compound  symmetry  case  theory  mean density of states in a window of roughly ±0.4 eV centred on EF [states/eV per atom]
trigonal Ir1 P1 Zr1  P31m  -  PBEsol  0.556
tetragonal Ba1 La1 N5 Ti2  P4/mmm  -  TASK  0.472
orthorhombic Ir1 Ta1  Pmma  substitutional In impurity at the Ta site (In_Ta) (site 1 of 2), substitution level 1/12  HSE06  0.570
hexagonal Co1 Hf1 Sn1  P-62c  -  r2SCAN  0.396